cubic O6PtRa2Sc [Fm-3m, no. 225], Cl_O, site fraction 1/24 by GGA-PBEsol -> substitution energy 1.50 eV
rhombohedral CrIr2Pd [R-3m, no. 166], (11-20) facet, film 5.4 angstroms in thickness by r²SCAN -> surface energy 2.64 J/m2
tetragonal Cu4RuY5 [P4/mmm, no. 123], (101) facet, film 10.0 angstroms in thickness by r²SCAN -> surface energy 1.52 J/m2
tetragonal SiTaZr [P4/nmm, no. 129], (100) facet, film 5.7 angstroms in thickness by optB88-vdW -> work function 4.24 eV
L12 Al3Nb by HSE -> density of states within about 0.4 eV of the Fermi level 0.396 states/eV per atom
monoclinic Be5S8Te2Zn5 [Cm, no. 8], Cu_Zn (site 3 of 5), site fraction 1/10 by GGA-PBEsol -> substitution energy 0.71 eV
orthorhombic MoNbS8TaZr [Pmm2, no. 25] by vdW-DF-C09 (remark: doubtful: it includes the strain energy of another functional's geometry) -> energy of mixing from ZrTa2MoS8 and ZrNb2MoS8 in the Pmm2 structure 1.912 meV/atom
orthorhombic Ca2GeS4 [Fddd, no. 70], (001) facet, film 3.8 angstroms in thickness by GGA-PBEsol -> surface energy 0.43 J/m2
orthorhombic Ag2Cd3Pd4 [Immm, no. 71] by MS-PBEl (remark: doubtful: it includes the strain energy of another functional's geometry) -> energy of formation -0.23 eV/atom
orthorhombic GeOZr3 [Cmcm, no. 63], (100) facet, film 3.5 angstroms in thickness by r²SCAN -> mean distance to the nearest neighbour 2.249 Å, distance between the film's outermost nuclei 2.344 Å, shortest distance between two atoms 2.076 Å
rhombohedral Au2PdSn3 [R-3c, no. 167] by GGA-PBEsol -> density of states within about 0.4 eV of the Fermi level 0.368 states/eV per atom
tetragonal PtTi4Zn [P4/mmm, no. 123], (101) facet, film 8.9 angstroms in thickness by WC (remark: doubtful: it includes the strain energy of another functional's geometry) -> surface energy 2.27 J/m2
tetragonal AlGa9Mg2 [P4/mmm, no. 123], Zn_Ga (site 1 of 4), site fraction 1/18 by optB86b-vdW (remark: doubtful: it includes the strain energy of another functional's geometry) -> substitution energy 0.03 eV
monoclinic Al2Nb2TaW3 [C2, no. 5] by rev-vdW-DF2 (remark: doubtful: it includes the strain energy of another functional's geometry) -> energy of mixing from Ta3W3Al2 and Nb3W3Al2 in the R32 structure 0.430 meV/atom
tetragonal Rh2Ti2Y [I4/mmm, no. 139], H_i[0], 25-atom simulation cell, with respect to the elemental phases by GGA-PBEsol -> defect formation energy -0.27 eV
triclinic Sb2SeTe2 [P-1, no. 2] by r²SCAN+D3(BJ) -> energy of formation -0.17 eV/atom